DFT results

Compound; Space group; Method; Remark; Result
ordered InP0.2As0.6Sb0.2; Cm; PBE+D3(BJ); -; formation energy per atom -0.1 eV per atom
indium metal; P6_3/mmc; DFT (r2SCAN); without LO-TO splitting; ω_max(Γ) 112 cm-1